First-principles data

| Formula | Symmetry | Theory | Bulk modulus [GPa] |
|---|---|---|---|
| rhombohedral Ag2Pt3 | R-3m | r2SCAN meta-GGA | 196 |
| LaPd3O4 | Pm-3n | r2SCAN meta-GGA | 182 |
| CaZn2Al2 | I4/mmm | r2SCAN+rVV10 | 71 |
| monoclinic HfNiPZr | P2_1/m | r2SCAN meta-GGA | 169 |
| hexagonal CoMo3Zr2 | P6_3/mmc | r2SCAN meta-GGA | 183 |
| Ca3Ge4 | P63/m | r2SCAN meta-GGA | 53 |
| tetragonal AlP3Pt7Sr2 | I-4m2 | r2SCAN meta-GGA | 157 |
| orthorhombic Ca2Ni3Si5 | Ibam | r2SCAN meta-GGA | 117 |
| tetragonal Co5FeGa2 | I4/mmm | r2SCAN meta-GGA | 180 |
| tetragonal Ag4As2Ba | P4_2/mnm | r2SCAN meta-GGA | 70 |
| Mg6Cu2In | Immm | r2SCAN meta-GGA | 51 |
| tetragonal AlKTe2 | I4/mcm | r2SCAN+rVV10 | 24 |
| tetragonal AsGa4Se3 | I4/mmm | r2SCAN+rVV10 | 75 |
| monoclinic Ca2O8Ti3 | C2/m | r2SCAN+rVV10 | 144 |
| orthorhombic Ge3NiPr | Cmmm | r2SCAN meta-GGA | 101 |
| hexagonal CSb3Zr5 | P6_3/mcm | r2SCAN meta-GGA | 123 |